DFT results

- Ba3 Co3 O8 in P21/m: r2SCAN+U magnetic moment 0.00 Bohr magnetons per atom
- Ba2 Hf1 Mo1 O6 in P4/mmm: r2SCAN+U crystal density 7.60 g/cm³, formation energy ΔEcp relative to the most competing phases 17 meV per atom